Computed values

## Hf2VAu (#123)
LDA (VWN) results
remark: doubtful: the average over energy may be far from the value at the Fermi level itself, and can even change the other way
density of states within about 0.2 eV of the Fermi level: 1.111 states/eV per atom

## 3R β-CuCNS (R3m), -1% uniaxial strain along [11-20]
BLYP results
energy relative to the unstrained cell: 0.189 meV/atom
uniaxial stress, positive in tension: -0.318 GPa